First-principles data

[r2SCAN+rVV10] adsorbate-free hexagonal La2O3(0001), surface O atom (bonded to 3 La, and to Hf of the adsorbate; 0.2 Å above the adsorbate-free surface's top heavy atom) beside intact adsorbed Hf(NMe2)4, adsorption density 0.83 nm⁻²: minimum O–La bond length = 2.44 angstrom, largest bonded O–La distance = 2.45 angstrom, distance from surface O to the bonded Hf atom of the adsorbate = 2.11 angstrom